the gas-phase dissociative electron attachment e⁻ + LaPhCl2 → LaCl2⁻ + Ph was studied in PBE0-D3(BJ)//ωB97X-D3(BJ) (remark: not checked against measurements), where its thermodynamic threshold energy at 0 K equals 2.14 eV.

the gas-phase dissociative electron attachment e⁻ + TeMe(NiPr2) → Te(NiPr2)⁻ + CH3 was studied in PBE0-D3(BJ)//ωB97X-D3(BJ) (remark: not checked against measurements), where its thermodynamic threshold energy at 0 K equals 0.57 eV.

Within ωB97M-V//ωB97X-D3(BJ), the gas-phase dissociative ionization e⁻ + PMe2(SMe) → PMe2 + SMe⁺ (rearranged) + 2 e⁻ (remark: not checked against measurements) is found to have a thermodynamic threshold energy at 0 K of 10.73 eV.

the gas-phase ion-pair formation e⁻ + Sn(tBu)(NMe2)3 → Sn(tBu)(NMe2)2⁻ + NMe2⁺ (rearranged) + e⁻ was studied in PBE0-D3(BJ)//ωB97X-D3(BJ) (remark: not checked against measurements), where its thermodynamic threshold energy at 0 K equals 6.29 eV.

the gas-phase dissociative electron attachment e⁻ + AlMe2(OPh) → AlMe2⁻ + OPh was studied in CCSD(T)//ωB97X-D3(BJ) (remark: not checked against measurements), where its thermodynamic threshold energy at 0 K equals 3.49 eV.

Within r²SCAN-D4//ωB97X-D3(BJ), the gas-phase ion-pair formation e⁻ + Sc(NEtMe)2(OH) → Sc(NEtMe)(OH)⁻ (rearranged) + NEtMe⁺ (rearranged) + e⁻ (remark: not checked against measurements) is found to have a thermodynamic threshold energy at 0 K of 8.38 eV.

CF3⁻ formation from gaseous Mn(CF3)(CO)5 by electron-induced ion-pair dissociation, leaving Mn(CO)5⁺ was studied in PBE0-D3(BJ)//ωB97X-D3(BJ) (remark: not checked against measurements), where its thermodynamic threshold energy at 0 K equals 8.26 eV.

Within ωB97M-V//ωB97X-D3(BJ), the gas-phase ion-pair formation e⁻ + PH2(SMe) → PH2⁻ + SMe⁺ (rearranged) + e⁻ (remark: not checked against measurements) is found to have a thermodynamic threshold energy at 0 K of 9.38 eV.

Within PBE0-D3(BJ)//ωB97X-D3(BJ), the gas-phase ion-pair formation e⁻ + Co(CO)2(NO)(SMe2) → Co(CO)2(NO)⁻ + Me2S⁺ + e⁻ (remark: not checked against measurements) is found to have a thermodynamic threshold energy at 0 K of 7.84 eV.

the gas-phase ion-pair formation e⁻ + HfCl(NMe2)2 → HfCl(NMe2)⁻ + NMe2⁺ (rearranged) + e⁻ was studied in PBE0-D3(BJ)//ωB97X-D3(BJ) (remark: not checked against measurements), where its thermodynamic threshold energy at 0 K equals 9.19 eV.

Within CCSD(T)//ωB97X-D3(BJ), the gas-phase dissociative ionization e⁻ + GeH3(OSiMe3) → GeH2(OSiMe3) + H⁺ + 2 e⁻ (remark: not checked against measurements) is found to have a thermodynamic threshold energy at 0 K of 17.17 eV.

the gas-phase dissociative electron attachment e⁻ + BMe2(NEt2) → BMe(NEt2)⁻ + CH3 was studied in CCSD(T)//ωB97X-D3(BJ) (remark: not checked against measurements), where its thermodynamic threshold energy at 0 K equals 4.34 eV.

the gas-phase ion-pair formation e⁻ + TiCl3(hfac) → TiCl2(hfac)⁺ + Cl⁻ + e⁻ (hfac: hexafluoroacetylacetonato) was studied in B2GP-PLYP-D3(BJ)//ωB97X-D3(BJ) (remark: not checked against measurements), where its thermodynamic threshold energy at 0 K equals 7.38 eV.

Within CCSD(T)//ωB97X-D3(BJ), the gas-phase dissociative electron attachment e⁻ + Y(OH)(OEt)2 → Y(OH)(OEt)⁻ + OEt (remark: not checked against measurements; a structure keeps a stray imaginary mode) is found to have a thermodynamic threshold energy at 0 K of 3.90 eV.

Within r²SCAN-D4//ωB97X-D3(BJ), the gas-phase dissociative electron attachment e⁻ + SbCl2(OSiMe3) → SbCl2 + OSiMe3⁻ (remark: not checked against measurements) is found to have a thermodynamic threshold energy at 0 K of 0.91 eV.

the gas-phase ion-pair formation e⁻ + SbH(iPr)2 → SbH(iPr)⁻ + iPr⁺ + e⁻ was studied in CCSD(T)//ωB97X-D3(BJ) (remark: not checked against measurements), where its thermodynamic threshold energy at 0 K equals 8.40 eV.

the gas-phase ion-pair formation e⁻ + ZrCl2(NMe2)2 → ZrCl2(NMe2)⁻ + NMe2⁺ (rearranged) + e⁻ was studied in ωB97M-V//ωB97X-D3(BJ) (remark: not checked against measurements), where its thermodynamic threshold energy at 0 K equals 8.71 eV.

Within PBE0-D3(BJ)//ωB97X-D3(BJ), the gas-phase ion-pair formation e⁻ + BCl2(hmds) → BCl2⁻ + hmds⁺ (rearranged) + e⁻ (hmds: bis(trimethylsilyl)amido) (remark: not checked against measurements) is found to have a thermodynamic threshold energy at 0 K of 9.92 eV.

the dissociative attachment process e + ZrF$_4$(NH$_3$) → F⁻ + ZrF$_3$(NH$_3$) in the gas phase was studied in CCSD(T)//ωB97X-D3(BJ) (remark: not checked against measurements), where its thermodynamic threshold energy at 0 K equals 3.50 eV.

the gas-phase dissociative ionization e⁻ + Mg(SiMe3)Cl → Mg(SiMe3)⁺ + Cl + 2 e⁻ was studied in PBE0-D3(BJ)//ωB97X-D3(BJ) (remark: not checked against measurements), where its thermodynamic threshold energy at 0 K equals 10.56 eV.

Within PBE0-D3(BJ)//ωB97X-D3(BJ), the gas-phase dissociative ionization e⁻ + Hf(EtCp)(NMe2)2 → Hf(EtCp)(NMe2) + NMe2⁺ (rearranged) + 2 e⁻ (remark: not checked against measurements) is found to have a thermodynamic threshold energy at 0 K of 9.82 eV.

the gas-phase dissociative ionization e⁻ + PtCl2(cod) → PtCl(cod)⁺ + Cl + 2 e⁻ (cod: 1,5-cyclooctadiene) was studied in ωB97M-V//ωB97X-D3(BJ) (remark: not checked against measurements), where its thermodynamic threshold energy at 0 K equals 10.39 eV.

the gas-phase dissociative ionization e⁻ + Cr(CO)4(NMe3) → Cr(CO)4⁺ + NMe3 + 2 e⁻ was studied in r²SCAN-D4//ωB97X-D3(BJ) (remark: not checked against measurements; a ground state's spin is unsure), where its thermodynamic threshold energy at 0 K equals 9.27 eV.

gas-phase electron-impact dissociative ionization of Nb(iPr)F$_4$ to NbF$_4$⁺ + iPr + 2 e⁻ was studied in B2GP-PLYP-D3(BJ)//ωB97X-D3(BJ) (remark: not checked against measurements), where its thermodynamic threshold energy at 0 K equals 10.34 eV.

the gas-phase dissociative electron attachment e⁻ + TeH(NHtBu) → TeH⁻ + NHtBu was studied in ωB97M-V//ωB97X-D3(BJ) (remark: not checked against measurements), where its thermodynamic threshold energy at 0 K equals -0.06 eV.

Within ωB97M-V//ωB97X-D3(BJ), the gas-phase dissociative ionization e⁻ + FeCpMe(CO)2 → FeCp(CO)2 + CH3⁺ + 2 e⁻ (remark: not checked against measurements) is found to have a thermodynamic threshold energy at 0 K of 11.55 eV.

the gas-phase dissociative ionization e⁻ + Zr(OMe)4(PH3) → Zr(OMe)4 + PH3⁺ + 2 e⁻ was studied in B2GP-PLYP-D3(BJ)//ωB97X-D3(BJ) (remark: not checked against measurements), where its thermodynamic threshold energy at 0 K equals 9.84 eV.

Within CCSD(T)//ωB97X-D3(BJ), the gas-phase dissociative electron attachment e⁻ + SiCl2(NHtBu) → SiCl(NHtBu)⁻ + Cl (remark: not checked against measurements) is found to have a thermodynamic threshold energy at 0 K of 2.44 eV.

the gas-phase dissociative electron attachment e⁻ + CrO2H(NMe2) → CrO2H⁻ + NMe2 was studied in ωB97M-V//ωB97X-D3(BJ) (remark: not checked against measurements; unsure, as CCSD(T) disagrees; the double hybrid and the other functionals disagree), where its thermodynamic threshold energy at 0 K equals -0.12 eV.

Within CCSD(T)//ωB97X-D3(BJ), the gas-phase dissociative electron attachment e⁻ + Co(CO)2(NO)(OH2) → Co(CO)2(OH2)⁻ (as loosely held pieces) + NO (remark: not checked against measurements; some of this molecule's thresholds have a large triples correction; a ground state's spin is unsure) is found to have a thermodynamic threshold energy at 0 K of 1.38 eV.

the gas-phase ion-pair formation e⁻ + BBr3(NHMe2) → BBr2(NHMe2)⁺ + Br⁻ + e⁻ was studied in PBE0-D3(BJ)//ωB97X-D3(BJ) (remark: not checked against measurements), where its thermodynamic threshold energy at 0 K equals 6.19 eV.

Within ωB97M-V//ωB97X-D3(BJ), the gas-phase dissociative ionization e⁻ + ZrF(NMe2) → ZrF + NMe2⁺ (rearranged) + 2 e⁻ (remark: not checked against measurements; a ground state's spin is unsure) is found to have a thermodynamic threshold energy at 0 K of 9.42 eV.